{"formula": "BaPd2P2", "sg": "#123", "xc": "r²SCAN", "free-carrier plasma frequency [eV]": 4.52, "RMS Fermi velocity [×10⁵ m/s]": 9.14, "ρ_0 × λ [×10⁻¹⁶ Ω m²]": 22.2, "lowest plasma frequency ω_p [eV]": 3.55, "Drude plasma energy (maximum over directions) [eV]": 4.94, "product of bulk resistivity and mean free path (ρ_0λ) along the optimal axis [×10⁻¹⁶ Ω m²]": 18.4}
{"formula": "Sc3ZnGa2", "sg": "#123", "xc": "r²SCAN", "remark": "metallic, and in good metals electrons carry most of the heat", "electronic thermal conductivity κ_e at room temperature estimated using the Wiedemann-Franz law [W/mK]": 30, "ratio of bulk to shear moduli (K/G)": 1.76, "longitudinal acoustic velocity [km/s]": 5.41, "shear wave velocity [km/s]": 3.08, "average sound velocity [km/s]": 3.42, "Debye temperature (Θ_D) [K]": 385, "minimum lattice thermal conductivity [W/mK]": 0.92}